{"formula": "Tl4NpSe4", "sg": "C2/m", "xc": "r²SCAN+rVV10 shifted to the HSE06 gap", "index of refraction at 589 nm for light polarized 48° from the c-axis": 3.32, "refractive index at 589 nm for light polarized along b": 3.37, "real part of the refractive index at 589 nm with the electric field 17° off the a axis": 3.39}
{"formula": "ZnAl3", "sg": "R-3m", "xc": "r²SCAN", "reflectance dip wavelength [nm]": 660, "R_min at the reflectivity dip [%]": 84}
{"formula": "GdYbS3", "sg": "Cmcm", "xc": "r²SCAN", "maximum spin moment within an atomic sphere [Bohr magnetons]": 6.97, "ΔE (lowest non-altermagnetic order minus lowest altermagnetic order) [meV per magnetic atom]": -7.6}
{"formula": "cubic RbNiF3", "sg": "Pm-3m", "xc": "r²SCAN+U", "maximum spin moment within an atomic sphere [Bohr magnetons]": 1.75}
{"formula": "CsSnPO4", "sg": "Pnma", "xc": "r²SCAN", "Bader volume averaged over Cs sites [Å3]": 38.0, "Bader volume averaged over Sn sites [Å3]": 25.2, "Bader volume averaged over P sites [Å3]": 2.8, "Bader volume averaged over O sites [Å3]": 17.2}
{"formula": "Mo5GeB2", "sg": "I4/mcm", "xc": "r²SCAN", "optical dielectric constant (real part, 633 nm)": -6.3, "imaginary relative permittivity (2nk) at 633 nm": 16}
{"formula": "SnIrO4", "sg": "Cmmm", "xc": "r²SCAN", "bulk modulus B [GPa]": 235}
{"formula": "Na2YSbSe4", "sg": "P2/m", "xc": "HSE06", "theoretical smallest direct gap [eV]": 1.94, "theoretical band gap in the presence of spin-orbit coupling [eV]": 1.65, "theoretical direct band gap with SOC [eV]": 1.87}